Cu3IBr2 [P-3m1] by AM05 => calculated bandgap energy 0.0 eV
Ba2BiTaO6 [P4/mmm], at 8 GPa by DFT-PBE (remark: doubtful) => electronic density of states near the Fermi level (within about 0.2 eV) 0.108 states/eV per atom
BeS2 [Cccm], +1.5% biaxial strain in the (001) plane by DFT-PBEsol (remark: doubtful) => mean clamped-ion dielectric constant 7.587, directionally averaged long-wavelength refractive index 2.754
YLuSi2O7 [C2], with the lattice vectors of LuInSi2O7 by DFT-PBE => mean NN distance 1.743 Å, Y-site bond length averaged over the 6 nearest neighbours 2.252 Å
NaLiTaNbO6 [R3], (11-20) in-plane biaxial strain of -1.5% by PET-OMAD-S (machine-learned potential) => volume per atom 11 Å³/atom
B2NSb [P-6m2] by rVV10 => volume per atom 16 Å³/atom
Sr2CaMoO6 [Fm-3m] by DFT-PBEsol (remark: doubtful) => harmonic average of the effective mass of holes over crystal directions 1.602 m0
CsCl-type CuZr, +0.5% [110] uniaxial strain by DFT (LDA) => calculated bandgap energy 0.0 eV
NaInBr4 [P3m1], -1.5% uniaxial strain along [11-20], other dimensions held by PBE+D3(BJ) (remark: doubtful: the gap is so narrow that the bands may be crossed or inverted) => calculated direct band gap 0.136 eV
Ga5AlN2P4 [Cm] by PBE+D4 => harmonic average of the effective mass of holes over crystal directions 0.272 m0
NiPt [P-6m2], +1.2% [0001] uniaxial strain by DFT (LDA) (remark: doubtful) => E(ε) − E(0) 1.692 meV per atom
Hf6BiSb [P-6m2], with the lattice vectors of Sc6BiSb by DFT-PBE => calculated bandgap energy 0.0 eV